Computed values

When ordered AlP0.75As0.25 (space group Amm2, #38) is calculated with DFT-r2SCAN, the calculated largest energy gap near the Fermi level is 1.682 eV and the calculated HOMO-LUMO energy gap ΔE_HL is 1.682 eV.
When an ultrathin sheet of TiPS3 (space group R-3, #148) (N = 3 layers) is calculated with optB86b-vdW (remark: doubtful), the magnetization M is 0.13 μB per atom.